Ti3Se2 in I4/mmm was studied in rVV10, where its volume equals 19 Å³/atom.
Zr2PtPdGe2 in P-6m2 was studied in mBEEF, where its density of states within about 0.2 eV of the Fermi level equals 0.723 states/eV per atom.
indium gallium aluminum antimonide (InGa2AlSb4) in No. 111 (biaxial ε∥ = -1%, (001) plane) was studied in r²SCAN, where its energy relative to the unstrained cell equals 1.582 meV/atom and its mean in-plane stress, positive in tension equals -0.845 GPa.
Within r²SCAN, aluminum bismuth oxide (AlBiO4) in No. 65 is found to have a theoretical band gap of 0.4 eV.
intermetallic CoMo3 in No. 71 was studied in HISS, where its lowest optical phonon at the zone centre (negative if imaginary) equals 168.3 cm⁻¹.
Within r²SCAN, AlB2-type TaB2 in No. 191 is found to have a resistivity times mean free path, ρλ (along c) of 5.540 10⁻¹⁶ Ω m².
W2SiGe in Pmmm (on the lattice of Ti2SiGe) was studied in HSE (remark: without LO-TO splitting), where its highest zone-center phonon frequency equals 303 cm-1.
intermetallic Nb4PdAg in No. 65 was studied in MACE-MPA-0 (machine-learned potential) (remark: without LO-TO splitting), where its highest zone-center phonon frequency equals 194 cm-1.
Ag2CuSiTe4 in No. 121 (+3% uniaxial strain parallel to [001]) was studied in HSE, where its volume equals 29 Å³/atom.
Within DFT-LDA, tungsten tantalum carbide (WTaC2) in No. 164 is found to have a density of states within about 0.4 eV of the Fermi level of 0.393 states/eV per atom.
Within WC, intermetallic Zr2RuPd in No. 225 is found to have a lowest optical phonon at the zone centre (negative if imaginary) of 107.8 cm⁻¹.
Within GGA-PBEsol, ZnIn2SSe3 in No. 1 (remark: doubtful) is found to have a mean electronic relative permittivity of 7.796 and a long-wavelength refractive index (mean over directions) of 2.792.
Ba2La4SO7 in No. 160 was studied in PET-OMAD-S+D3(BJ) (machine-learned potential), where its volume equals 20 Å³/atom.
lutetium indium germanide (Lu2InGe) in No. 38 was studied in r²SCAN+SOC, where its volume equals 24 Å³/atom.
Within GGA-PBEsol, indium bismuth oxide (InBiO2) in No. 194 (biaxial ε∥ = -3.6%, (11-20) plane) is found to have a density of states within about 0.2 eV of the Fermi level of 0.149 states/eV per atom and a mean in-plane stress, positive in tension of -8.685 GPa.
Within rVV10, niobium tungsten sulfide (Nb3WS8) in No. 160 is found to have a lowest optical phonon at the zone centre (negative if imaginary) of 79.08 cm⁻¹.
Within r²SCAN, intermetallic Cu3AgIn in No. 8 is found to have a lowest optical phonon at the zone centre (negative if imaginary) of 91.67 cm⁻¹.
ZrHf2CuN in P4/mmm was studied in PET-OMAD-S (machine-learned potential), where its shear modulus (Hill average) equals 69.69 GPa, its Young's modulus (Hill average) equals 182.6 GPa, its elastic constant C11 equals 296.9 GPa, its elastic constant C12 equals 100.7 GPa, its elastic constant C13 equals 89.80 GPa and its elastic constant C33 equals 288.8 GPa.
scandium iridium copper boride (ScIr2CuB2) in No. 65 was studied in GGA-PBEsol, where its formation energy equals -0.4 eV/atom.
Within GFN1-xTB (tight binding), ordered Sn0.375Si0.125Ge0.5 in No. 215 is found to have a volume of 27 Å³/atom.
Within r²SCAN, magnesium zinc selenide (MgZn2Se3) in No. 119 is found to have a mean electron effective mass of 0.15 m_e.
elpasolite Cs2NaYF6 in No. 225 was studied in r²SCAN, where its density equals 4.463 g/cm³, its mean distance to the nearest neighbour equals 2.394 Å, its lattice constant a equals 9.012 Å and its mean distance from the F site to its 2 nearest neighbours equals 2.253 Å. In experiments on it, a = 9.056 Å (cubic elpasolite).
tantalum vanadium carbide (TaV2C3) in No. 129 (constrained to the TaNb2C3 lattice) was studied in HSE, where its theoretical band gap equals 0.0 eV.
InGa2BAs2P2 in No. 8 was studied in DFT-LDA (remark: doubtful: the gap is so narrow that the bands may be inverted), where its hole mass (harmonic mean over directions) equals 0.102 m_e.